First-principles data

Calculations on the band of the O-H stretch of hydrogen-bonded OH bonded to Si (one mode per cell) at the reacting site before the step O-H* + O-Hf(NEtMe)3* → (O)2Hf(NEtMe)2* + HNEtMe (earlier: Hf(NEtMe)4 binds at O-H and loses NEtMe as HNEtMe) on amorphous SiO₂ with 4.1 OH/nm² (computational cell 1.5 nm² in area) with r2SCAN+rVV10 (remark: one small patch, and a learned potential made the glass) yield an average length of the stretching bonds of 0.994 Å, a k_∥ (Cartesian, interatomic, along the bond) of 34.4 eV/Å² and a H···N hydrogen bond distance of 1.80 Å.